First-principles data

| formula | space group | case | functional | remark | result |
|---|---|---|---|---|---|
| clean (100) surface of TiN | - | bis(ethylcyclopentadienyl)ruthenium adsorbed on a full inhibitor layer of HCOOH (bound by HCOOH → CHO2* + ½ H2; 5.6 per nm²), in-plane cell area 1.78 nm², pressure of the gas 10 Pa | transition-state theory on r2SCAN+rVV10 | not checked against measurements; with estimated vibrations | log10 of the equilibrium fractional coverage of the molecular (non-dissociated) precursor state at 250 °C, ignoring its reactions -7.0 |
| initially bare monoclinic ZrO2(-111), after replacing 10.5 O per nm² by S | - | reaction O(surface) + H2S(g) → S(surface) + H2O(g), 1.33 nm² cell | RPBE//r2SCAN+rVV10 | not checked against measurements; a rebuilt layer, which a real surface needn't reach | mean ΔE_rxn from zero up to this coverage 0.54 eV; mean ΔE_rxn from 6.8 nm⁻² up to this coverage 0.79 eV |
| polar orthorhombic HfO2 | #29 | H at an interstitial site, charge 0, spin 1/2, about C1 symmetry, nucleus: Hf with 7 O at 2.08 to 2.25 Å and 1 H at 2.54 Å, 2.54 Å from the atom with the most spin | PBEsol on HSE06 geometries | hardly checked against measurements for such a metal; this charge is never the stable one; the electron may be partly the host's own; the orbital term is left out, and may be large; the isotropic part lacks core polarization | A_iso(¹⁷⁷Hf) 12.8 MHz; ¹⁷⁷Hf anisotropic hyperfine parameter b (A∥ = a + 2b) 9.24 MHz |
| bare Ru(0001) | - | reaction Ru(cymene)(chd) → C16H21Ru* + H* (by C-H scission; Ru(cymene)(chd) = (1,3-cyclohexadiene)(p-cymene)ruthenium) at a full inhibitor layer of (dimethylamino)trimethylsilane (bound by SiMe3(NMe2) → SiC5H14N* + ½ H2; 1.9 per nm²), 1.57 nm² cell, gas at 10 Pa | transition-state theory on r2SCAN+rVV10 | not checked against measurements; assumes that the H is carried off; the inhibitors move aside, over an unknown barrier; with estimated vibrations | log₁₀ of the net reaction rate per surface site (s⁻¹) at 150 °C, side reactions ignored -8.8; log₁₀ of the net reaction rate per surface site (s⁻¹) at 250 °C, side reactions ignored -7.7; log₁₀ of the net reaction rate per surface site (s⁻¹) at 350 °C, side reactions ignored -6.9 |
| w-AlN | - | substitutional Li on the Al site next to substitutional C on the N site, charge-state-specific ground-state geometry | hybrid DFT (HSE06) | not checked against measurements | P_min (q = -2, EF at VBM), lowest principal value of the elastic dipole tensor Pij (P > 0 for expansion) -6.2 eV; elastic dipole tensor, middle principal component, q = -2, EF at VBM, positive if the defect expands the lattice 20.2 eV; highest elastic dipole principal value for the defect with charge -2, Fermi level at the top of the valence band (expansion positive) 20.2 eV |
| SF2⁺ + F + 2e⁻ channel in electron ionization of gaseous SF3 | - | - | PBE0-D3(BJ)//ωB97X-D3(BJ) | not checked against measurements | Eth (thermochemical, 0 K) 12.48 eV |
| bare RuAl(110) | - | surface Ru atom (bonded to H, 6 Al and 4 Ru; level with the adsorbate-free surface's top heavy atom) beside intact adsorbed AlEt3, coverage 1.00 per nm² | RPBE ΔSCF on r2SCAN+rVV10 geometries | its lab check passed, but had no case like this | Ru 3d5/2 CLS relative to the substrate component -0.04 eV |
| Ir_i in amorphous HfSiO4 | - | q = +3 e, Fermi level in mid-gap, arithmetic mean over the global-minimum sites of the cells | PBEsol on r2SCAN geometries | not checked against measurements; a learned potential made the glass | solution energy referenced to bulk Ir 5.58 eV; solution energy relative to a free Ir atom -2.80 eV |
| supported Cu_6 cluster on bare ZrN(100) | - | most stable configuration found, no reaction with the surface | DFT (PBEsol) | the same calculation in r2SCAN+rVV10 missed its lab check | binding energy per atom relative to isolated adatoms (positive = bound) 0.91 eV; reaction energy for cluster(N) → cluster(N−1) + isolated adatom, all adsorbed 1.25 eV; formation energy per atom with respect to bulk metal 0.81 eV; cluster binding energy per atom with respect to atoms in vacuum (> 0 if bound) 3.26 eV; reaction energy for dissociation into adsorbed fragments of 4 and 2 atoms 1.83 eV; reaction energy for dissociation into adsorbed fragments of 3 and 3 atoms 2.21 eV |
| Sn_In + H near the interface of amorphous HfO2 on amorphous In2O3 | - | 6.6 Å deep in a-In2O3, measured from interface 1 | HISS | one site in one model; not checked against measurements | binding energy Eb referenced to an isolated H atom, positive for a bound state, for the Fermi level at the valence band maximum of amorphous In2O3 6.70 eV; binding energy Eb referenced to an isolated H atom, positive for a bound state, for the Fermi level at the middle of the amorphous In2O3 band gap 5.22 eV; dissociation energy for release of a free H atom, EF = E_CBM of a-In2O3 3.74 eV |
| non-crystalline Zr2Al2O7 | - | reaction Al-O + H2O → Al-OH + H-O of one molecule with one Al-O bond, single typical site, bond length 1.82 Å, target Al coordination: 5 O, leaving O coordination: 1 Al and 2 Zr, angles to the bond at O: 108°, 136° | rev-vdW-DF2 on r2SCAN+rVV10 geometries | not checked against measurements; a learned potential made the glass; other bonds change too; the search is unsure in glasses with a metal | energy of the molecular precursor state relative to the gas-phase molecule plus the empty glass 1.42 eV |
| rhodium thermal ALD on Rh(111), precursor RhF6, second reactant NH3, third reactant H2 | - | doses: 10 Pa for 2 s then 100 Pa for 10 s then 100 Pa for 10 s, with 5 s purges | a mean-field microkinetic model on rev-vdW-DF2 (worse than guessing on published processes) | this model missed its lab check; saturation is unsure, as dense layers rebuild the surface; the precursor may go on decomposing, so the real window may end far lower; the film may be impure; by-products leave only because the model's crowding weakens their binding; the window has gaps | T_min of the ALD window (scan range 50–400 °C) 50 °C; upper edge of the ALD window within the scanned range of 50 to 400 °C 400 °C |
| amorphous In-Ga oxide (In:Ga = 3:1) | - | O atom (bonded to 2 In and 2 Ga; 3.92 Å from the defect) at interstitial H (charge +1; as a hydroxyl; nearest metals In at 2.4 Å, Ga at 2.6 Å, In at 2.7 Å, In at 2.9 Å and Ga at 3.2 Å) | DFT (r2SCAN) | such values missed their lab check; a learned potential made the glass | C_Q(¹⁷O) 3.03 MHz; ηQ 0.79 |
| H/Si(001)-(2×1) | - | band of the antisymmetric B-H stretch of BH2 bonded to Ge and Si (one mode per cell) at the reacting site after the step BH3(g) + H* → BH2* + H2(g) (at a surface Ge atom next to Si), 2.4 nm² surface cell | DFT (PBEsol) | not checked against measurements; the product may have lower forms; rough, from few k-points | IIR per cell (in-plane, x + y) 53 km/mol |
| gaseous InCl3(OH2) | - | name: aquatrichloroindium | ωB97M-V//ωB97X-D3(BJ) | - | Cl 3p component of the MO emptied upon vertical ionization 99 %; RMS radius of the orbital vacated by vertical ionization 1.8 angstrom |
| formation of [WO(C6H6O7)(OH)2] from [WO2(OH)2(H2O)2] and C6H8O7 in aqueous solution with release of 3 H2O | - | ligand, in any protonation state: citrate | LC-ωPBE-D3(BJ)/SMD//B3LYP-D4 with no outer waters | not checked against measurements, and ωB97M-V/SMD's mean absolute error on binding constants is 8.1 log units | base-10 logarithm of the equilibrium constant at 25 °C 9.7 |